First-principles data

formula & space group & system & theory & remark & result \\
\hline
GeSiC2 & R3m, #160 & neutral V_C center (next to 3 Ge and 1 Si), pure-element reservoirs, 28-atom supercell & SevenNet-l3i5 (machine-learned potential) & - & formation energy E_f 1.21 eV \\
HgMnO3 & Pm-3m & Ag substituting for Hg, 25% Ag & PBEsol+U & doubtful & electronic density of states near the Fermi level (within about 0.4 eV) 0.503 states/eV per atom; DOS spin polarization near EF 44.50 % \\
hafnium platinum silicide HfPtSi & F-43m, #216 & (110) slab, 10.8 Å slab & DFT (PBE) & - & γ_surf 2.06 J m⁻² \\
Li4Ge4TaNb3O20 & Pm, #6 & - & SevenNet-l3i5 (machine-learned potential) & - & cell volume per atom 12.8 Å^3/atom \\